SSeSn (space group P2₁/m), 2D sheet, 1L; LDA; electron affinity: 5.48 eV